{"compound": "defect chalcopyrite HgIn₂Te₄", "space_group": "I4̄", "method": "r2SCAN+rVV10", "band-gap shift per unit pressure [meV/GPa]": 29.1, "theoretical dE_g/d ln V [eV]": -0.85, "theoretical change in the smallest direct energy gap per unit volumetric strain [eV]": -0.85, "bulk modulus −V(∂P/∂V) [GPa]": 29.1, "observed": "HgIn2Te4 (defect stannite, I-42m): bulk modulus 29.9 GPa (single crystal, 77 K, ultrasonic)"}